Simulation summary

| formula | symmetry | functional | bulk modulus [GPa] |
|---|---|---|---|
| Ti4V2Ga2Ge4C3 | C2/c | r²SCAN | 149 |
| SrZr3Sb4 | Fmmm | r²SCAN | 55 |
| Hf3ZrCN3 | Pm-3m | r²SCAN | 270 |
| Pd9Zn3B | P21/c | r²SCAN | 164 |
| CuPt2O3 | Ama2 | r²SCAN | 189 |
| ordered AlAs0.5P0.5 | Pna21 | r²SCAN+rVV10 | 84 |
| germanium diselenide | P21/c | r²SCAN+D4 | 15 |
| Sc4Hf8Ta4C15 | P2/m | r²SCAN | 228 |
| Zn2AlO3F | P41 | r²SCAN | 159 |
| SnCl4·3H2O | P21/c | r²SCAN+rVV10 | 14 |
| LuAl23B48 | R-3m | r²SCAN | 192 |
| Fe3Co2B3 | I-42m | r²SCAN | 228 |
| CaCdTe2O8 | P2/c | r²SCAN | 104 |
| Mg2CdZnS4 | Pmn21 | r²SCAN | 64 |
| Ti7In2B12 | P-6m2 | r²SCAN | 201 |
| Zr3NiSb7 | Pnma | r²SCAN | 95 |